According to RPBE on r²SCAN geometries, P_i in amorphous Ni₆₀Nb₄₀ (relaxed from the largest voids, mean over sites) (remark: not checked against measurements; a learned potential made the glass) has an E_sol (ref. bulk P) of -1.54 eV and a saddle-point energy of the lowest-barrier hop relative to bulk P of -0.56 eV.
At the r²SCAN level, substitutional potassium on the titanium site in Ru-Ti compound RuTi [Pm3̄m] (remark: not checked against measurements; may not be converged with the cell's size) shows a solution energy of K relative to bulk K and bulk Ti of 6.93 eV.
At the r²SCAN level, substitutional manganese on the nitrogen site in tantalum nitride Ta₄N₅ [I4/m] (the lowest of the inequivalent sites, rich limits set by the pure elements or spontaneous vacancies, ignoring other compounds) (remark: not checked against measurements) shows a Mn impurity formation energy in the Ta-rich limit, referenced to bulk Mn of 0.70 eV and a Mn impurity formation energy in the N-rich limit, referenced to bulk Mn of 2.27 eV.
According to r²SCAN+rVV10 on r²SCAN geometries, Ir_i in amorphous TiO₂ (charge +1, Fermi level at mid-gap, mean over cells' lowest sites) (remark: not checked against measurements; a learned potential made the glass) has an E_sol (ref. bulk Ir) of 1.27 eV and an E_sol (ref. free Ir atom) of -6.31 eV.
At the RPBE on rescaled r²SCAN geometries level, interstitial F in Ta5N6 [P63/mcm] (most stable site, F next to 6 N and 2 Ta, F taken from F2 gas) (remark: not checked against measurements; the real crystal is probably full of vacancies, unlike this ideal one) shows a dissolution energy neglecting zero-point vibrations of 0.40 eV and a solution energy E_sol with r²SCAN ZPE of 0.44 eV.
According to RPBE on rescaled r²SCAN geometries, Br trapped at a vacancy of Ti in TiSi2 [Cmcm] (Br next to 8 Si, including the vacancy's formation, Br taken from HBr with release of H2, removed Ti referred to the pure element) (remark: not checked against measurements) has a dissolution energy neglecting zero-point vibrations of 7.31 eV and a solution energy E_sol with r²SCAN ZPE of 7.32 eV.
At the RPBE on r²SCAN geometries level, Pt_i in amorphous W₃₉Si₂₃N₃₈ (relaxed from the largest voids, mean over sites) (remark: not checked against measurements; a learned potential made the glass) shows an E_sol (ref. bulk Pt) of 0.20 eV.
According to r²SCAN, In_i in amorphous Ti₄₂Si₈N₅₀ (relaxed from the largest voids, mean over sites) (remark: not checked against measurements; a learned potential made the glass) has an E_sol (ref. bulk In) of 1.09 eV.
According to RPBE on r²SCAN geometries, interstitial Pt in NbB2 [P6/mmm] (remark: not checked against measurements; it pushes an atom of B off its site) has a dissolution energy of Pt, referenced to bulk Pt of 6.47 eV.
At the r²SCAN level, substitutional iridium on the molybdenum site in moly disilicide [I4/mmm] (remark: not checked against measurements; may not be converged with the cell's size) shows a solution energy of Ir relative to bulk Ir and bulk Mo of 1.27 eV.
According to r²SCAN, Os on Si's site in TiSi [Pnma] (remark: not checked against measurements) has a solution energy of Os relative to bulk Os and bulk Si of 1.71 eV.
At the r²SCAN+rVV10 on r²SCAN geometries level, an extra Rh atom in organosilicate glass (SiCOH) with one methyl group to three Si (charge +2, Fermi level at mid-gap, mean over cells' lowest sites) (remark: not checked against measurements; the glass is a bond-switching model) shows an E_sol (ref. bulk Rh) of 6.38 eV and an E_sol (ref. free Rh atom) of 0.60 eV.
According to PBEsol on r²SCAN geometries, Ir on Ta's site in TaN [P-6m2] (rich limits set by the pure elements or spontaneous vacancies, ignoring other compounds) (remark: not checked against measurements; may not be converged with the cell's size) has an Ir impurity formation energy in the Ta-rich limit, referenced to bulk Ir of 4.87 eV and an Ir impurity formation energy in the N-rich limit, referenced to bulk Ir of 2.20 eV.
According to optB86b-vdW on r²SCAN geometries, substitutional rhodium on the tantalum site in tantalum monocarbide [Fm3̄m] (rich limits set by the pure elements or spontaneous vacancies, ignoring other compounds) (remark: not checked against measurements) has a Rh impurity formation energy in the Ta-rich limit, referenced to bulk Rh of 2.96 eV and a Rh impurity formation energy in the C-rich limit, referenced to bulk Rh of 2.36 eV.
At the RPBE on rescaled r²SCAN geometries level, an oxygen interstitial in tantalum disilicide [P6₂22] (most stable site, O taken from O2 gas) (remark: not checked against measurements) shows a dissolution energy neglecting zero-point vibrations of 0.40 eV and a solution energy E_sol with r²SCAN ZPE of 0.44 eV.
At the HSE06 on r²SCAN geometries level, Ni_i in amorphous Y₂O₃ (charge -1, Fermi level at mid-gap, mean over cells' lowest sites) (remark: not checked against measurements; a learned potential made the glass; charge or spin leaves the guest in some cells; the glass settled further in some cells) shows an E_sol (ref. free Ni atom) of -0.38 eV.
According to optB86b-vdW on r²SCAN geometries, Ga on N's site in VN [P-6m2] (rich limits set by the pure elements or spontaneous vacancies, ignoring other compounds) (remark: not checked against measurements) has a Ga impurity formation energy in the V-rich limit, referenced to bulk Ga of 6.05 eV and a Ga impurity formation energy in the N-rich limit, referenced to bulk Ga of 8.79 eV.
At the DD-PBE0 on r²SCAN geometries level, one additional In atom in a densified amorphous SiO₂ network (charge +1, Fermi level at mid-gap, mean over cells' lowest sites) (remark: not checked against measurements; the glass is a bond-switching model) shows an E_sol (ref. free In atom) of -2.09 eV.
According to RPBE on r²SCAN geometries, substitutional osmium on the tungsten site in tungsten mononitride [Pm3̄m] (rich limits set by the pure elements or spontaneous vacancies, ignoring other compounds) (remark: not checked against measurements) has an Os impurity formation energy in the W-rich limit, referenced to bulk Os of 1.69 eV and an Os impurity formation energy in the N-rich limit, referenced to bulk Os of 1.21 eV.
At the rev-vdW-DF2 on r²SCAN+rVV10 geometries level, one triplet O2 molecule in amorphous Y₂O₃ network (at one cell's lowest site, centred 1.03 Å from the nearest atom of the undisturbed glass, closest contact O to Y 2.47 Å) (remark: not checked against measurements; a learned potential made the glass; bonds of the glass change; the search can miss sites where the gas takes an electron or reacts; the gas is partly an ion, which semilocal DFT favours; some of the gas's spin passes to the glass; another electronic state may be lower) shows a solution energy E_sol (gas-phase reference, negative = bound) of -0.15 eV.
According to RPBE on rescaled r²SCAN geometries, a hydrogen interstitial in tantalum nitride Ta₄N₃ [I4/mmm] (most stable site, H next to 6 Ta, H taken from H2 gas) (remark: not checked against measurements) has a dissolution energy neglecting zero-point vibrations of 0.06 eV and a solution energy E_sol with r²SCAN ZPE of 0.06 eV.
According to RPBE on r²SCAN geometries, substitutional tin on the hafnium site in hafnium diboride [P6/mmm] (remark: not checked against measurements; may not be converged with the cell's size) has a solution energy of Sn relative to bulk Sn and bulk Hf of 6.87 eV.
According to PBEsol on r²SCAN geometries, Ge_i in amorphous La₂O₃ (charge +3, Fermi level at mid-gap, mean over cells' lowest sites) (remark: not checked against measurements; a learned potential made the glass; an electronic state is unsure; the glass settled further in some cells; this method may prefer other sites) has an E_sol (ref. bulk Ge) of 0.40 eV and an E_sol (ref. free Ge atom) of -3.75 eV.
According to r²SCAN, a niobium interstitial in ditantalum carbide [P3̄m1] (remark: not checked against measurements; a lower, disordered structure isn't counted) has a dissolution energy of Nb, referenced to bulk Nb of 8.56 eV.